DFT results

β-N₄Si₃ (space group P6₃/m), N_Si defect, charge -2, spin 1/2, about C1 symmetry, nucleus: Si with 4 N at 1.72 to 1.78 Å, 2.6 Å from the atom with the most spin; DD-PBE0 on HSE06 geometries; Voronoi spin population of the atom: 0.009 electrons
4H-CSi, P_Si-V_Si, 4H polytype, charge 0, spin 3/2, on the hexagonal site of Si and the quasi-cubic site of Si, about Cs symmetry, nucleus: Si with 4 C at 1.83 to 1.91 Å, 1.83 Å from the atom with the most spin; r²SCAN on HSE06 geometries; Voronoi spin population of the atom: 0.007 electrons
Si2N2O (space group Cmc21), vacancy of N, charge 0, spin 1/2, about C1 symmetry, nucleus: Si with 1 O at 1.63 Å and 2 N at 1.72 to 1.75 Å, 3.22 Å from the atom with the most spin; HSE06 hybrid DFT (remark: a lower, rearranged state exists; the state is in doubt); Voronoi spin population of the atom: 0.172 electrons; net s-electron spin within the atom's projector augmented-wave sphere: 0.038 electrons; p-projected spin magnetization within the atom's PAW sphere: 0.056 electrons; d contribution to the site's PAW-sphere spin magnetisation: 0.009 electrons
monoclinic HfO2 (space group P21/c), interstitial C, charge -1, spin 1/2, about C1 symmetry, nucleus: O with 4 Hf at 2.12 to 2.32 Å, 2.64 Å from the atom with the most spin; r²SCAN on HSE06 geometries (remark: this charge is never the stable one); Voronoi spin population of the atom: 0.019 electrons
α-quartz O₂Si, Liᵢ defect, charge 0, spin 1/2, about C1 symmetry, nucleus: Si with 4 O at 1.65 to 1.76 Å, with the most spin; PBEsol on HSE06 geometries (remark: this charge is never the stable one; its structure isn't quite that of the measured centre); Voronoi spin population of the atom: 0.464 electrons
zinc-blende SiGe (space group F-43m), vacancy of Ge, an ordered alloy, charge -2, spin 1, about D2d symmetry, nucleus: Ge with 4 Si at 2.40 to 2.42 Å, 6.37 Å from the atom with the most spin, mean of 4 alike; PBEsol on HSE06 geometries (remark: a lower, rearranged state exists; the state is in doubt); Voronoi spin population of the atom: 0.015 electrons
monoclinic ordered Hf₀.₅Zr₀.₅O₂ (space group Pc), F_O-Hᵢ, polar orthorhombic phase, Hf and Zr in alternate (001) planes, charge -1, spin 1/2, on the O site with 1 Hf and 2 Zr at a mean 2.11 Å, about C1 symmetry, nucleus: F with 2 Hf at 2.08 to 2.68 Å, 1 H at 2.10 Å, 2 Zr at 2.15 to 2.50 Å and 1 O at 2.38 Å, part of the defect, 2.15 Å from the atom with the most spin; PBEsol on HSE06 geometries (remark: this charge is never the stable one); Voronoi spin population of the atom: 0.038 electrons
diamond cubic Si, Pt_Si defect, charge +1, spin 1/2, about C3v symmetry, nucleus: Si with 4 Si at 2.35 to 2.36 Å, 3.8 Å from the atom with the most spin, mean of 3 alike; HSE06 hybrid DFT; Voronoi spin population of the atom: 0.028 electrons; net s-electron spin within the atom's projector augmented-wave sphere: 0.002 electrons; p-projected spin magnetization within the atom's PAW sphere: 0.012 electrons; d contribution to the site's PAW-sphere spin magnetisation: 0.001 electrons
zinc-blende GaP (space group F-43m), vacancy of P, charge 0, spin 1/2, about Cs symmetry, nucleus: Ga with 4 P at 2.36 to 2.37 Å, 3.92 Å from the atom with the most spin, mean of 2 alike; DD-PBE0 on HSE06 geometries (remark: this charge is never the stable one); Voronoi spin population of the atom: 0.014 electrons
wurtzite AlN (space group P63mc), O on N's site next to a vacancy of Al, charge +1, spin 3/2, about Cs symmetry, nucleus: Al with 4 N at 1.87 to 1.88 Å, 1.88 Å from the atom with the most spin, mean of 2 alike, the higher in isotropic coupling's size of 2 such; DD-PBE0 on HSE06 geometries (remark: a state with opposed spins is lower; the ground state is unsure); Voronoi spin population of the atom: 0.002 electrons
zinc-blende AsGa (space group F4̄3m), V_As-V_Ga, charge -1, spin 1/2, about Cs symmetry, nucleus: Ga with 4 As at 2.46 Å, 4.03 Å from the atom with the most spin, mean of 2 alike; r²SCAN on HSE06 geometries (remark: this charge is never the stable one); Voronoi spin population of the atom: 0.018 electrons
bixbyite In2O3 (space group Ia-3), Sn on In's site next to a vacancy of In, charge -1, spin 1/2, on the In site with 6 O at a mean 2.18 Å and the In site with 6 O at a mean 2.19 Å, about C1 symmetry, nucleus: Sn with 6 O at 1.99 to 2.15 Å, part of the defect, 5.36 Å from the atom with the most spin; PBEsol on HSE06 geometries (remark: this charge is never the stable one); Voronoi spin population of the atom: 0.000 electrons
B4 OZn, Cu_Zn defect, charge +1, spin 1, about C1 symmetry, nucleus: Cu with 4 O at 1.88 to 1.91 Å, part of the defect and with the most spin; DD-PBE0 on HSE06 geometries; Voronoi spin population of the atom: 0.993 electrons